Simulation summary

Q: What does r2SCAN+rVV10 give for C14H40Si6 [P-1]?
A: The average Bader charge of Si is 2.88 e, the average Bader charge of C is -1.08 e and the average Bader charge of H is -0.05 e.

Q: What does r2SCAN+rVV10 give for Rb$_{2}$SbSn [Pbcm]?
A: The heat of formation is -0.51 eV per atom.